{"formula": "substitutional C at one S site next to a vacant S site in the same S plane of freestanding single-layer 2H-MoS₂", "xc": "r²SCAN+rVV10", "remark": "not checked against measurements", "complex binding energy for neutral defects (> 0 is attractive) [eV]": -0.05}
{"formula": "substitutional C at one Se site next to a vacant Se site in the same Se plane of freestanding single-layer 2H-WSe₂", "xc": "rev-vdW-DF2", "remark": "not checked against measurements", "complex binding energy for neutral defects (> 0 is attractive) [eV]": -0.02}
{"formula": "Ti_W–H_ad defect pair in a free-standing trigonal-prismatic (2H) WS₂ monolayer", "xc": "DFT-HSE06", "remark": "the same atoms are lower as another defect; not checked against measurements", "complex binding energy for neutral defects (> 0 is attractive) [eV]": 1.71}
{"formula": "OsAl", "sg": "Pm3̄m, cubic", "case": "substitutional Os on the Al sublattice paired with a single Al vacancy", "xc": "RPBE", "remark": "not checked against measurements; its lowest form is Os vacancy plus 2 × Os on Al's site; uses lower magnetic states in which it wasn't relaxed", "complex binding energy for Os vacancy and 2 × Os on Al's site (> 0 is attractive) [eV]": 1.35}
{"formula": "Ti_Mo-V_Se defect pair in a free-standing 2H-MoSe₂ monolayer", "xc": "rev-vdW-DF2", "remark": "not checked against measurements", "complex binding energy for neutral defects (> 0 is attractive) [eV]": 0.31}
{"formula": "a vacancy of Te beside a vacancy of Te across the layer in free-standing monolayer 2H-MoTe2", "xc": "r²SCAN+rVV10", "remark": "not checked against measurements", "complex binding energy for neutral defects (> 0 is attractive) [eV]": 0.90}
{"formula": "Zn on B's site beside a vacancy of N in free-standing monolayer h-BN", "xc": "rev-vdW-DF2", "remark": "not checked against measurements", "complex binding energy for neutral defects (> 0 is attractive) [eV]": 6.51}
{"formula": "Ru", "sg": "P63/mmc", "case": "Ru divacancy", "xc": "RPBE", "remark": "not checked against measurements", "complex binding energy for 2 × Ru vacancy (> 0 is attractive) [eV]": 0.27}